Computed values

According to MS2, LiH3O2 (C2/m, No. 12) has a theoretical max. energy gap near EF of 5.340 eV and a theoretical highest occupied to lowest unoccupied eigenvalue gap of 5.340 eV.

At the r2SCAN+D3(BJ) level, a sheet of At (Cmce) (3 layers) shows a cleaving energy of 0.24 J m-2.

According to PET-MAD-S 1.6 (machine-learned potential), Ti8PbO9 (R3m, No. 160) (middle pair) has a pair binding energy (negative = bound) of -0.971 eV.

At the r²SCAN level, Mn5Si (P-62m) shows a ΔEf of 0.22 eV/atom.